DFT results

PaCo5P2 (Immm) was studied in r2SCAN, where its formation energy equals -0.55 eV/atom.

Within r2SCAN+rVV10, LiPd(IO3)4 (P-1) is found to have a formation energy of -0.54 eV/atom.

Fr2LiAl3F12 (R-3m) was studied in r2SCAN, where its formation energy equals -3.66 eV/atom.

Within r2SCAN, TiTa6Ru2 (C2/m) is found to have a formation energy of -0.30 eV/atom.

RbPdU2S4 (Cmcm) was studied in r2SCAN, where its formation energy equals -1.61 eV/atom.

Within r2SCAN, Ag3TeSe4 (C2/m) is found to have a formation energy of -0.05 eV/atom.

BaIr4Si4 (I4/m) was studied in r2SCAN, where its formation energy equals -0.83 eV/atom.

C8H4ClF3N4 (P212121) was studied in r2SCAN+rVV10, where its formation energy equals -0.30 eV/atom.

Within r2SCAN, ScZrC (P21/c) is found to have a formation energy of -0.64 eV/atom.

Within r2SCAN, CaRh2Zn4 (P42/mnm) is found to have a formation energy of -0.40 eV/atom.

YAg8 (I4/mmm) was studied in r2SCAN, where its formation energy equals -0.05 eV/atom.

PdCuAuGa (Pmmm) was studied in r2SCAN, where its formation energy equals -0.29 eV/atom.

ThPtPb (F-43m) was studied in r2SCAN, where its formation energy equals -1.03 eV/atom.

Within r2SCAN, Ni5CuGe3 (P63/mcm) is found to have a formation energy of -0.20 eV/atom.

Within r2SCAN+rVV10, SrAg2NpBr8 (P-1) is found to have a formation energy of -1.39 eV/atom.

Ru2Sb3P (Pm) was studied in r2SCAN, where its formation energy equals -0.30 eV/atom.

Mg2Mn3AlS8 (C2/m) was studied in r2SCAN, where its formation energy equals -1.15 eV/atom.

Within r2SCAN, Ag6Zn6Sn (Immm) is found to have a formation energy of 0.00 eV/atom.

Within r2SCAN+rVV10, Cs2CdBr3Cl (Immm) is found to have a formation energy of -1.75 eV/atom.

Within r2SCAN, Ca3Rh2Ga4 (C2/m) is found to have a formation energy of -0.65 eV/atom.

TlRhIO6 (P312) was studied in r2SCAN, where its formation energy equals -0.57 eV/atom.

Within r2SCAN+rVV10, Ba2TaSe2S2 (I4/mmm) is found to have a formation energy of -1.90 eV/atom.

Mg2Ni3Sb (R-3m) was studied in r2SCAN, where its formation energy equals -0.23 eV/atom.

LaAgSn2 (P4/nmm) was studied in r2SCAN, where its formation energy equals -0.50 eV/atom.

Within r2SCAN, SrGeV2O8 (P-3) is found to have a formation energy of -2.55 eV/atom.

TlLa2SbO7 (Imma) was studied in r2SCAN, where its formation energy equals -2.48 eV/atom.

Within r2SCAN, HfTiAuN (Cmcm) is found to have a formation energy of -1.32 eV/atom.

Within r2SCAN, yttrium fluoroselenide (P4/nmm) is found to have a formation energy of -3.19 eV/atom.

VCr2 (Cmcm) was studied in r2SCAN, where its formation energy equals 0.03 eV/atom.

Within r2SCAN+rVV10, C7H12N12O4S (P-1) is found to have a formation energy of -0.12 eV/atom.

RbBiBeS3 (P21/m) was studied in r2SCAN+rVV10, where its formation energy equals -0.96 eV/atom.

caesium tetrafluorobromate (Immm) was studied in r2SCAN, where its formation energy equals -1.75 eV/atom.